When the gallium vacancy (V_{Ga}) in AsGa (charge -2, spin 1/2, about C3v symmetry, nucleus: As with 3 Ga at 2.45 to 2.46 Å, with the most spin) is calculated with HSE06 (remark: sensitive to the k-mesh; the isotropic part lacks core polarization; in a test radical the isotropic part was over 25% off the all-electron value), the ⁷⁵As hyperfine principal component A1 (ordered by increasing magnitude) is 201 MHz, the intermediate-magnitude principal value of the ⁷⁵As hyperfine tensor is 201 MHz and the largest-magnitude principal value of the ⁷⁵As hyperfine tensor is 724 MHz.